Simulation summary

Ca2MnN3 [Cmce] by r2SCAN meta-GGA => electron effective mass for density of states calculations 2.1 m₀, effective density of states for electrons at T = 300 K 7.4e+19 cm^-3, energy offset of the next same-spin conduction band 0.05 eV, hole mass 2.1 m₀, density of states effective mass of holes 2.2 m₀, 300 K effective density of valence-band states N_V 8.2e+19 cm^-3
orthorhombic Sc2TiNiCu2Al3 [Amm2] by r2SCAN meta-GGA => shear modulus 53.5 GPa, E 139 GPa, lateral contraction ratio ν 0.30, density 4.80 g/cc, bulk modulus 117 GPa, universal elastic anisotropy index 4.9
hexagonal Ti6CoSn2 [P-62m] by r2SCAN meta-GGA => principal EFG component V_zz at the Co site 9.02 ×10²¹ V/m², EFG asymmetry parameter η at the Co site 0.04, Co NQCC (absolute value) 91.6 MHz, highest NQR transition frequency for Co 19.6 MHz, principal EFG component V_zz at the Sn site 18.5 ×10²¹ V/m², EFG asymmetry parameter η at the Sn site 0.02
tetragonal CaMnRuP2 [I-4m2] by r2SCAN meta-GGA => bulk modulus B 105 GPa